First-principles data

formula  case  theory  remark  W 4f7/2 BE (vs. E$_{F}$, one-point calibration to experiment) [eV]  W 4f7/2 BE shift from the substrate signal [eV]
adsorbate-free W(110)  surface W atom (bonded to 10 W, and to 2 C of the adsorbate; 0.1 Å above the adsorbate-free surface's top heavy atom) beside intact adsorbed 1,3-dimethylimidazol-2-ylidene, surface coverage 0.88 nm⁻²  PBEsol ΔSCF on r2SCAN+rVV10 geometries  its lab check passed, but had no case like this  31.28  -0.11